Q: What does r2SCAN+rVV10 give for the (101) surface of GaAlTeO6 (P42nm) (against: GaAs) (remark: about 0.9 eV more on a face of like energy)?
A: The semilocal IP is 7.44 eV and the semilocal electron affinity χ = E_vac − EC is 4.82 eV.